Crystal  Case  Theory  Mixing energy relative to isostructural BiSbTe3 and BiSbSe3 sheets [meV/atom]
Bi2Sb2TeSe5  sheet  CHGNet 0.3.0 (machine-learned potential)  -2.909